Computed values

GGA-PBE run on TiSnS3Se [No. 46], neutral tin on the selenium site, 24 atoms/cell finished: density of states within about 0.4 eV of the Fermi energy = 0.319 states/eV per atom
HSE run on 1T-SnSe2, atomically thin sheet, 3-layer-thick film finished: EA = 5.2 eV; vs lab value: SnSe2 (P-3m1): electron affinity 5.18 eV (n-type)
r²SCAN run on TaNbCN [No. 156] finished: density of states within about 0.4 eV of the Fermi energy = 0.492 states/eV per atom
GGA-PBEsol run on indium aluminum phosphide In2AlP3 [No. 44] finished: ΔE_f = -0.3 eV/atom
MACE-MPA-0+D3(BJ) (machine-learned potential) run on hexagonal La2O3, arsenic substituting for oxygen (4-fold site), 1 in every 18 substituted finished: ΔE_sub = 6.8 eV
GGA-PBEsol run on AlPO4 [No. 82], neutral aluminum on the phosphorus site, referenced to the elemental phases, 48 atoms per supercell, biaxial ε_∥ = -1.5% in (001) finished: formation enthalpy = 5.0 eV
GGA-PBE run on (100) rutile VO2 surface, film thickness 13.6 Å finished: calculated band gap E_g = 0.0 eV; vs lab value: bulk VO2 (P21/c): band gap 0.6 eV
mBJ run on Mg6SbAs3 [No. 8], neutral interstitial oxygen, 30 atoms/cell finished: calculated maximum gap around the Fermi energy = 1.155 eV, calculated electronic gap between occupied and empty levels = 1.155 eV